β-trisilicon tetranitride, Au substitutional on Si, q = -3, with off-site relaxation of the gold atom by r2SCAN => distance r(Au–N) to the 4th nearest N (counting atoms neighbouring Au or its site before relaxation) 2.43 angstrom, radial force constant for the 4th shortest Au–N contact (counting N atoms neighbouring Au or its unrelaxed site) 2.3 eV/Å², closest Au···Si contact distance among Si atoms adjacent to Au or to its site before relaxation 2.43 angstrom, Au–Si stretching force constant for the nearest Si among the neighbors of Au and of its initial site 5.3 eV/Å²